Calculated properties

Sr2Rh4ZnSb3 in P-4m2
functional: DFT-r2SCAN
absolute value of the nuclear quadrupole coupling constant of zinc: 6.38 MHz
highest NQR transition frequency for Zn: 1.91 MHz

rhombohedral Ba3LuYS6 in R-3c, No. 167
functional: r2SCAN+rVV10
absolute value of the nuclear quadrupole coupling constant of sulfur: 2.34 MHz
highest NQR transition frequency for S: 1.32 MHz

ZrCu9In2 in R-3m
functional: DFT-r2SCAN
absolute value of the nuclear quadrupole coupling constant of indium: 31.3 MHz
highest NQR transition frequency for In: 5.22 MHz

monoclinic Cu2MgSiSe2S2 in C2, No. 5
functional: DFT-r2SCAN
absolute value of the nuclear quadrupole coupling constant of magnesium: 6.01 MHz
highest NQR transition frequency for Mg: 1.80 MHz
Si-site Vzz: -0.134 ×10²¹ V/m²
silicon electric field gradient (EFG) asymmetry parameter: 0.96
Se-site Vzz: 25.0 ×10²¹ V/m²
selenium electric field gradient (EFG) asymmetry parameter: 0.15

CaScSb in P4/nmm
functional: r2SCAN+rVV10
absolute value of the nuclear quadrupole coupling constant of scandium: 8.09 MHz
highest NQR transition frequency for Sc: 1.59 MHz
Sb-site Vzz: 4.24 ×10²¹ V/m²
antimony electric field gradient (EFG) asymmetry parameter: 0.28
absolute value of the nuclear quadrupole coupling constant of antimony: 55.7 MHz
highest NQR transition frequency for Sb: 16.5 MHz

orthorhombic NaLiCaCl4 in Imma, No. 74
functional: r2SCAN+rVV10
absolute value of the nuclear quadrupole coupling constant of lithium: 0.043 MHz
highest NQR transition frequency for Li: 0.024 MHz
Ca-site Vzz: -1.08 ×10²¹ V/m²
calcium electric field gradient (EFG) asymmetry parameter: 0.23
absolute value of the nuclear quadrupole coupling constant of calcium: 1.06 MHz
highest NQR transition frequency for Ca: 0.226 MHz

Mn2Ta2O7 in C2/m
functional: r2SCAN+U
absolute value of the nuclear quadrupole coupling constant of tantalum: 460 MHz
highest NQR transition frequency for Ta: 88.1 MHz

monoclinic Rb2K3InI6 in C2/m, No. 12
functional: r2SCAN+rVV10
absolute value of the nuclear quadrupole coupling constant of indium: 7.08 MHz
highest NQR transition frequency for In: 1.13 MHz

Sr2Ag3Sn4Ge in P-4m2
functional: DFT-r2SCAN
absolute value of the nuclear quadrupole coupling constant of germanium: 37.6 MHz
highest NQR transition frequency for Ge: 6.27 MHz

Ba2SrCu3F14 in C2/c
functional: DFT-r2SCAN
absolute value of the nuclear quadrupole coupling constant of strontium: 26.4 MHz
highest NQR transition frequency for Sr: 4.26 MHz

SrPd9As2 in I41/amd
functional: DFT-r2SCAN
absolute value of the nuclear quadrupole coupling constant of arsenic: 43.5 MHz
highest NQR transition frequency for As: 24.3 MHz

hexagonal Pd6InSb2 in P-62m, No. 189
functional: DFT-r2SCAN
absolute value of the nuclear quadrupole coupling constant of antimony: 230 MHz
highest NQR transition frequency for Sb: 69.1 MHz

tetragonal Ru2PdGa4 in I4/mmm, No. 139
functional: DFT-r2SCAN
absolute value of the nuclear quadrupole coupling constant of palladium: 172 MHz
highest NQR transition frequency for Pd: 51.7 MHz
Ga-site Vzz: 10.4 ×10²¹ V/m²
gallium electric field gradient (EFG) asymmetry parameter: 0.53
absolute value of the nuclear quadrupole coupling constant of gallium: 42.9 MHz
highest NQR transition frequency for Ga: 22.4 MHz

ScPdGa2 in Cmcm
functional: DFT-r2SCAN
absolute value of the nuclear quadrupole coupling constant of palladium: 66.5 MHz
highest NQR transition frequency for Pd: 19.2 MHz
Ga-site Vzz: 3.51 ×10²¹ V/m²
gallium electric field gradient (EFG) asymmetry parameter: 0.08
absolute value of the nuclear quadrupole coupling constant of gallium: 14.5 MHz
highest NQR transition frequency for Ga: 7.27 MHz

monoclinic BaMn(PO4)ClF in P21/c, No. 14
functional: r2SCAN+U
absolute value of the nuclear quadrupole coupling constant of manganese: 20.6 MHz
highest NQR transition frequency for Mn: 6.05 MHz
P-site Vzz: -0.79 ×10²¹ V/m²
phosphorus electric field gradient (EFG) asymmetry parameter: 0.66
Cl-site Vzz: 5.61 ×10²¹ V/m²
chlorine electric field gradient (EFG) asymmetry parameter: 0.23

ZrSb in P213
functional: DFT-r2SCAN
absolute value of the nuclear quadrupole coupling constant of antimony: 67.2 MHz
highest NQR transition frequency for Sb: 20.2 MHz

La2CuMnSe5 in Cmc21
functional: DFT-r2SCAN
absolute value of the nuclear quadrupole coupling constant of manganese: 16.0 MHz
highest NQR transition frequency for Mn: 4.64 MHz

tetragonal La2MoO6 in I41/acd, No. 142
functional: DFT-r2SCAN
absolute value of the nuclear quadrupole coupling constant of molybdenum: 5.47 MHz
highest NQR transition frequency for Mo: 1.64 MHz

O3-NaScO2
functional: DFT-r2SCAN
absolute value of the nuclear quadrupole coupling constant of scandium: 13.2 MHz
highest NQR transition frequency for Sc: 2.83 MHz
O-site Vzz: 0.182 ×10²¹ V/m²
oxygen electric field gradient (EFG) asymmetry parameter: 0.00
absolute value of the nuclear quadrupole coupling constant of oxygen: 0.112 MHz
highest NQR transition frequency for O: 0.034 MHz

MoFe14Ga in Cmmm
functional: DFT-r2SCAN
absolute value of the nuclear quadrupole coupling constant of gallium: 8.13 MHz
highest NQR transition frequency for Ga: 4.49 MHz

SrRu2Ga2B in P4/mmm
functional: DFT-r2SCAN
absolute value of the nuclear quadrupole coupling constant of ruthenium: 82.0 MHz
highest NQR transition frequency for Ru: 21.8 MHz
Ga-site Vzz: -0.32 ×10²¹ V/m²
gallium electric field gradient (EFG) asymmetry parameter: 0.00
absolute value of the nuclear quadrupole coupling constant of gallium: 1.32 MHz
highest NQR transition frequency for Ga: 0.662 MHz

tetragonal Mn2NiIr9 in P4/mmm, No. 123
functional: DFT-r2SCAN
absolute value of the nuclear quadrupole coupling constant of nickel: 3.61 MHz
highest NQR transition frequency for Ni: 1.81 MHz

monoclinic Ba2NdMoO6 in C2/m, No. 12
functional: r2SCAN+U
absolute value of the nuclear quadrupole coupling constant of molybdenum: 3.77 MHz
highest NQR transition frequency for Mo: 1.12 MHz

Ni3GeAs in Pmmn
functional: DFT-r2SCAN
absolute value of the nuclear quadrupole coupling constant of arsenic: 63.5 MHz
highest NQR transition frequency for As: 32.5 MHz